Calculated properties

With rev-vdW-DF2, we obtain for trigonal MgGeIn₂O₅ (space group P3m1, no. 156) an optical absorption threshold at 10 per micron of 2.680 eV, a reflectance (589 nm) of 21.37 %, a 589 nm refractive index of 2.709, an extinction coefficient at 589 nm of 0.156, a 193 nm refractive index of 1.832 and an extinction coefficient at 193 nm of 1.181. Calculations on triclinic C₆H₈Cl₆Cu₂N₄ (space group P1̄, no. 2) (-0.8% biaxial strain parallel to (001)) with r2SCAN+D3(BJ) (remark: not the ground state; doubtful) yield a hole effective mass (harmonic mean over directions) of 1.537 m_e.